c-BN, boron-site iridium by r2SCAN => closest iridium–nitrogen distance, charge state +2 1.83 Å, displacement of Ir from the lattice site in charge state +2 0.03 Å, closest iridium–nitrogen distance, charge state +1 1.86 Å, displacement of Ir from the lattice site in charge state +1 0.09 Å, closest iridium–nitrogen distance, charge state 0 1.87 Å, displacement of Ir from the lattice site in charge state 0 0.01 Å